DFT results

1. Ba<sub>2</sub>SnPbS<sub>4</sub> (P2<sub>1</sub>): PBEsol (remark: doubtful: it includes the strain energy of another functional's geometry) enthalpy of mixing ΔH<sub>mix</sub> from the P21/c end members BaSnS<sub>2</sub> and BaPbS<sub>2</sub> 1.711 meV/atom
2. In2SeS (Pmn21), (100) surface, 4.1 Å film: PBE IP 5.60 eV
3. W<sub>2</sub>B (ditungsten boride) (I4/mcm), neutral N at an interstitial site, 24-atom simulation cell, -2% equibiaxial strain parallel to (001): WC density of states within about 0.4 eV of the Fermi energy 0.520 states/eV per atom
4. RbZn<sub>4</sub>As<sub>3</sub> (P4/mmm), neutral vacancy on the Rb sublattice, 32-site supercell: r2SCAN average outward displacement of the defect's nearest neighbors -0.008 Å, largest displacement of a host atom 0.081 Å
5. (010) Fe<sub>3</sub>CoPdNi surface (Amm2), 5.6 Å thick: PBE density of states within about 0.2 eV of the Fermi energy 1.090 states/eV per atom, spin polarisation near the Fermi level -71.91 %, maximum local spin moment 3.053 μB
6. Ga<sub>2</sub>Se<sub>3</sub> (gallium(III) selenide), (010) film, ≈12 Å thick, Se → Te substitution at the outermost Se sites: PBE0@PBE IP 6.17 eV
7. Mo (Im-3m), Ta substituting for Mo, 6.25% Ta: PBE cell parameter a 3.167 Å, average distance from the dopant site to its 8 nearest neighbors 2.758 Å, per-atom volume change ΔV/V<sub>0</sub> 0.826 %
8. alpha-cristobalite SiO2 (P41212), Ge substituting for Si, 1 in 8: PBEsol cell parameter a 5.008 Å, c lattice constant 6.968 Å